At the SevenNet-l3i5 (machine-learned potential) level, In₃GaAl₂As₆ (space group C222) shows a G_Hill of 25.89 GPa, a Hill Young's modulus E_H of 67.33 GPa, a Poisson's ratio (Voigt–Reuss–Hill average) of 0.300, a theoretical Vickers hardness (H_v, empirical model) of 3.910 GPa, a polycrystalline P-wave velocity of 4.357 km/s and a S-wave velocity of the polycrystalline material of 2.329 km/s.